Simulation summary

We ran r²SCAN+rVV10 on 6L WSe2 (AbA/BcB/CaC/AbA/BcB/AbA) (sites lettered from the bottom, anions in capitals) (remark: not checked against measurements) and found that its wavefunction weight on layer 5 from the bottom at the conduction band edge Ec is 3 % and its wavefunction weight on layer 6 from the bottom at the conduction band edge Ec is 1 %.